Calculations on LaMgCu<sub>2</sub>Ge<sub>2</sub> in #164 with r²SCAN yield a ⟨V<sub>Bader</sub>⟩(La) of 22.8 Å3, a ⟨V<sub>Bader</sub>⟩(Mg) of 5.7 Å3, a ⟨V<sub>Bader</sub>⟩(Cu) of 17.2 Å3 and a ⟨V<sub>Bader</sub>⟩(Ge) of 23.9 Å3.

Calculations on ZnBeSe<sub>2</sub> in #31 with r²SCAN yield a ⟨V<sub>Bader</sub>⟩(Zn) of 14.2 Å3, a ⟨V<sub>Bader</sub>⟩(Be) of 2.4 Å3 and a ⟨V<sub>Bader</sub>⟩(Se) of 31.3 Å3.

With r²SCAN, we obtain for GdNiZn in #189 a ⟨V<sub>Bader</sub>⟩(Gd) of 17.7 Å3, a ⟨V<sub>Bader</sub>⟩(Ni) of 18.5 Å3 and a ⟨V<sub>Bader</sub>⟩(Zn) of 17.4 Å3.

Calculations on SrAg2F11 in I4/mcm with r²SCAN yield a ⟨V<sub>Bader</sub>⟩(Ag) of 10.3 Å3, a ⟨V<sub>Bader</sub>⟩(Sr) of 16.9 Å3 and a ⟨V<sub>Bader</sub>⟩(F) of 14.8 Å3.

With r²SCAN, we obtain for Sc<sub>3</sub>Pd<sub>12</sub>Al in #123 a ⟨V<sub>Bader</sub>⟩(Sc) of 9.9 Å3, a ⟨V<sub>Bader</sub>⟩(Pd) of 17.4 Å3 and a ⟨V<sub>Bader</sub>⟩(Al) of 7.5 Å3.

Calculations on Fr<sub>4</sub>Ca<sub>3</sub>Br<sub>10</sub> in #139 with r²SCAN+rVV10 yield a ⟨V<sub>Bader</sub>⟩(Fr) of 45.1 Å3, a ⟨V<sub>Bader</sub>⟩(Ca) of 13.2 Å3 and a ⟨V<sub>Bader</sub>⟩(Br) of 41.8 Å3.

Calculations on CaPdBN in #129 with r²SCAN yield a ⟨V<sub>Bader</sub>⟩(Ca) of 12.5 Å3, a ⟨V<sub>Bader</sub>⟩(Pd) of 17.2 Å3, a ⟨V<sub>Bader</sub>⟩(B) of 5.5 Å3 and a ⟨V<sub>Bader</sub>⟩(N) of 18.6 Å3.

Calculations on C<sub>8</sub>H<sub>8</sub>HgN<sub>4</sub>S<sub>2</sub> in #43 with r²SCAN+rVV10 yield a ⟨V<sub>Bader</sub>⟩(Hg) of 21.6 Å3, a ⟨V<sub>Bader</sub>⟩(C) of 9.4 Å3, a ⟨V<sub>Bader</sub>⟩(N) of 17.7 Å3, a ⟨V<sub>Bader</sub>⟩(H) of 6.1 Å3 and a ⟨V<sub>Bader</sub>⟩(S) of 28.7 Å3.